compound; system; functional; remark; result
CH3OH(ads) → CH3O(ads) + H(ads) on acetylacetonate-covered Rh(111) (1.9 ligands/nm²); 1.57 nm² cell, acac: acetylacetonate; harmonic transition-state theory on rev-vdW-DF2; "this method missed its lab check on clean surfaces' barriers; the barrier may be too high, as the path starts above the reactants' lowest state"; "lg(k_fwd/s⁻¹) at 200 °C 4.1; lg(k_fwd/s⁻¹) at 300 °C 5.7; lg(k_fwd/s⁻¹) at 400 °C 6.9; log10 kb (s⁻¹ per site, unit coverages) at 300 °C 5.9"
Mo(acac)3* → Mo(CH3C(O)CC(CH3)O)(acac)2* + H* on Zn-modified Mo(110) (Zn coverage 14.3 nm⁻²); 1.75 nm² cell, acac: acetylacetonate; harmonic transition-state theory on r2SCAN+rVV10//rev-vdW-DF2; "the same calculation in rev-vdW-DF2 missed its lab check on clean surfaces' barriers; may be too fast, as any rise to the separated fragments isn't counted"; "lg(k_fwd/s⁻¹) at 200 °C -8.9; lg(k_fwd/s⁻¹) at 300 °C -5.4; lg(k_fwd/s⁻¹) at 400 °C -2.9; log10 of the reaction probability per gas-surface collision at 300 °C -18.5"
dissociation of adsorbed CHCHCO into adsorbed CHCHC and O on Ir(100); -; harmonic transition-state theory on RPBE//rev-vdW-DF2; -; "lg(k_fwd/s⁻¹) at 200 °C 0.6; lg(k_fwd/s⁻¹) at 300 °C 2.6; lg(k_fwd/s⁻¹) at 400 °C 4.0; log10 kb (s⁻¹ per site, unit coverages) at 300 °C 5.7"
reaction HCOOH* → HCO* + OH* on Ru(0001) precovered with 1.3 dmbd per nm²; 1.59 nm² cell, dmbd: 2,3-dimethylbutadiene; harmonic transition-state theory on RPBE//rev-vdW-DF2; -; "lg(k_fwd/s⁻¹) at 200 °C 6.6; lg(k_fwd/s⁻¹) at 300 °C 7.6; lg(k_fwd/s⁻¹) at 400 °C 8.3"